N on O's site in amorphous In-Ga-Zn oxide (In:Ga:Zn = 4:1:1), at an O site originally bonded to In at 2.05 Å, In at 2.18 Å, In at 2.26 Å, In at 2.46 Å by HISS (remark: a learned potential made the glass; not checked against measurements, and a related check on crystals missed; one site in one model) => reaction energy for filling the oxygen vacancy with ½N2 (charge state +2 → -1, Fermi level at the CBM, negative if favorable) 1.22 eV
amorphous In-Ga-Zn-O (In:Ga:Zn = 3:2:1), O atom (neighbours Ga at 1.88 Å (which has 4 O), In at 2.09 Å (6 O), In at 2.28 Å (5 O)), quenched sample no. 5, free of defects by r2SCAN (remark: not checked against measurements; a learned potential made the glass) => initial-state O 1s core-level shift (CLS) from the mean O binding energy in the defect-free film 0.02 eV
(100) surface of TiN, initially bare, with 11.2 oxygen atoms added per square nanometer, recoil ejection of Ti from the surface, Ti kicked along the outward surface normal with 23.52 eV, bonded by 1 Ti-N and 4 Ti-O bonds, 0.42 Å beneath the topmost atom, 0.71 nm² supercell, T = 0 K, single trajectory by r2SCAN molecular dynamics => sphere-integrated magnetic moment on the Ti after 5.61 fs 0.00 μ_B, sphere-integrated magnetic moment on the Ti after 11.52 fs 0.67 μ_B, sphere-integrated magnetic moment on the Ti after 16.82 fs 0.92 μ_B, sphere-integrated magnetic moment on the Ti after 24.06 fs 1.53 μ_B, sphere-integrated magnetic moment on the Ti after 32.76 fs 1.86 μ_B, sphere-integrated magnetic moment on the Ti after 41.44 fs 2.08 μ_B
H-passivated 2×1 Si(100) surface with each dimer atom capped by a single H, one impact of a neutral 5 eV H atom, normal incidence, impact parameter 1.92 Å to Si (1.2 Å below the top) and 0.14 Å to another Si (2.5 Å below the top), slab at 0 K, depths below the host's highest atom, negative above it by r2SCAN molecular dynamics (remark: one trajectory, not a mean) => net potential-energy increase ΔE_p after 0.3 fs -0.05 eV, net potential-energy increase ΔE_p after 2.3 fs -0.08 eV, net potential-energy increase ΔE_p after 4.3 fs -0.14 eV, net potential-energy increase ΔE_p after 6.3 fs -0.23 eV, net potential-energy increase ΔE_p after 8.3 fs -0.39 eV, net potential-energy increase ΔE_p after 10.3 fs -0.41 eV
carbon (Fd-3m, cubic), substitutional Cd impurity, charge 0, spin 1, about C3v symmetry, nucleus: Cd with 12 C at 1.89 to 2.57 Å, part of the defect, 1.92 Å from the atom with the most spin by HSE06 (remark: the isotropic part lacks core polarization) => ¹¹¹Cd principal hyperfine coupling of smallest magnitude 302 MHz, second-largest-magnitude principal value of the ¹¹¹Cd hyperfine tensor 302 MHz, largest-magnitude eigenvalue of the ¹¹¹Cd hyperfine tensor A 551 MHz
surface of amorphous InGaZnO4, initially clean, with HBr adsorbed at an areal density of 7.7 nm⁻², cell area 1.16 nm² by r2SCAN+rVV10 (remark: a rebuilt layer, which a real surface needn't reach; from a provisional projection; one patch of a glass that a learned potential made) => mean pre-modification ICOHP of the unbroken back bonds to O for a lifted surface Zn atom that binds 2 added Br -2.58 eV, avg. intact Zn-O back-bond ICOHP (after modification, lifted surface Zn bonded to 2 added Br) -1.23 eV
amorphous In-Ga-Zn-O (In:Ga:Zn = 1:2:1), O atom (bonded to 1 Ga and 2 Zn; to 2 Ga and 2 Zn without the defect; 2.65 Å from the defect) at an O vacancy (charge +2; the missing O was bonded to 2 Ga and 1 Zn; nearest metals Ga at 1.9 Å, Zn at 2.3 Å, Ga at 2.6 Å, Zn at 3.2 Å and Zn at 3.2 Å) by r2SCAN (remark: not checked against measurements; a learned potential made the glass; without the cell's charged background, about 0.2 eV higher per unit of positive charge; with the core hole its sign may differ) => initial-state O 1s core-level shift (CLS) from the mean O binding energy in the defect-free film -0.16 eV, change in the atom's initial-state O 1s binding energy on introducing the defect -0.72 eV
AlH3(N(CH3)3) adsorbed on Al/Co-terminated CoAl(110) precovered with 17.6 Co per nm², 0.91 nm² cell by rev-vdW-DF2 (remark: this method missed its lab check on clean surfaces; an adsorbed state may be short-lived; it may split as it lands) => adsorption energy ΔE_ads (exothermic negative) -2.93 eV, E_ads − E_ads(clean surface), positive if weaker 0.51 eV
tetragonal (P42/nmc) Hf0.5Zr0.5O2 with La on 9.38% of the cation sites and P on 9.38% of the cation sites, stress-free, one quasi-random Hf13Zr13La3P3O64 cell by r2SCAN+rVV10 (remark: this method missed its lab check; the tetragonal cell is distorted, and is tetragonal only on average) => energy relative to the monoclinic phase -144.7 meV per formula unit
GaN(0001) with a mixed termination of 75% Ga–NH2 and 25% Ga–NH3, etch step *Ga + *NH2 + HCl(g) → *Ga-Cl + NH3(g) (HCl turning NH2 into NH3), cell area 1.05 nm² by rev-vdW-DF2//r2SCAN+rVV10 (remark: not checked against measurements; a higher saddle may lie on the way; the polar slab has an unscreened field; the saddle covers only a later part of the step; the saddle may be that of another motion) => activation barrier relative to the initial state 1.09 eV, TS energy relative to separated reactants 0.30 eV
bare NiSi(010), in the setting Pnma, whose b is the shortest axis, Br atom (in Br3Ti; bonded to Ti, and to Si of the surface) of reacted TiBr4 (split into Br3Ti (on Ni and Si) and Br (on Si)), coverage 0.89 per nm² by PBEsol ΔSCF on r2SCAN+rVV10 geometries (remark: its lab check passed, but had no case like this; the thin slab distorts; the surface is metastable, as it has a lower form; other products may be lower) => E_B(Br 3d5/2) (E_F = 0, calibrated to one experimental line) 69.21 eV
Al3Pt2 (P-3m1, trigonal), unsupported (10-10) film with a thickness of 0.44 nm, made, thickness 4 atomic layers, two Al-terminated surfaces, T = 300 K, I ∥ [0001] by PBEsol on rescaled r2SCAN geometries (remark: not checked against measurements; very sensitive to the Fermi level) => Sharvin conductance per unit width 0.717 G₀/nm, ballistic Landauer conductance per cross-sectional area G/A 0.127 ×10¹⁵ S/m², ballistic conductance per area normalized to the bulk value 0.385, conductivity relative to bulk at the same constant relaxation time 0.188
an extra Li atom in amorphous Ta36Si14N50, relaxed from the largest voids, mean over sites by PBEsol on r2SCAN geometries (remark: the same calculation in r2SCAN missed its lab check; a learned potential made the glass; the glass settled further at some sites; an estimate, as the glass settled further at some sites; other atoms move most in some hops; single hops understate the barrier to diffusion) => solution energy at the saddle point of the lowest-barrier hop, relative to bulk Li 0.26 eV
hexagonal lanthanum oxide (P-3m1, trigonal), Ti on the La site, charge 0, spin 1/2, about Cs symmetry, nucleus: La with 7 O at 2.34 to 2.77 Å, 3.44 Å from the atom with the most spin by HSE06 (remark: hardly checked against measurements for such a metal; the isotropic part lacks core polarization) => ¹³⁹La isotropic hyperfine coupling constant 28.4 MHz, lanthanum-139 axial hyperfine parameter b (with A∥ = a + 2b) -0.68 MHz
Ru/o-Hf0.5Zr0.5O2/Ru stack in short circuit ((111)-oriented Pca2_1 film, (0001)-oriented metal), 6 cation planes thick, ordered alloy, hcp Ru strained to fit the film, abrupt single-domain model, polarization counted from cubic fluorite, with Ge in place of all the outermost cations at its top interface, at the top electrode by PBEsol on r2SCAN+rVV10 geometries (remark: the same calculation in r2SCAN+rVV10 missed its lab check; includes any change in the interface's bonding) => Φ_n(P away from electrode) − Φ_n(P toward electrode) 0.14 eV
(001) facet of SnF4, reaction SnH* + F* + H2(g) → SnH2* + HF(g) at a top Sn atom (originally bonded to 6 F), cell area 1.65 nm² by r2SCAN+rVV10 (remark: not checked against measurements; a state may be metastable) => reaction energy for uptake of the ligand 0.57 eV